triclinic BiNiO3 (bismuth nickelate) [P-1], point defect V_{Ni}^0, Ni-rich by r2SCAN+U -> E_form 3.38 eV